First-principles data

Formula & Case & Functional & Nearest-neighbour Rh–S distance, charge state +1 [Å] & off-center displacement of Rh (charge state +1) [Å] & Nearest-neighbour Rh–S distance, charge state 0 [Å] & off-center displacement of Rh (charge state 0) [Å] & Nearest-neighbour Rh–S distance, charge state -1 [Å] & off-center displacement of Rh (charge state -1) [Å] \\
\hline
2H-tungsten disulfide & Rh at the W position (RhW) & DD-RSH-CAM & 2.28 & 0.38 & 2.27 & 0.49 & 2.28 & 0.55 \\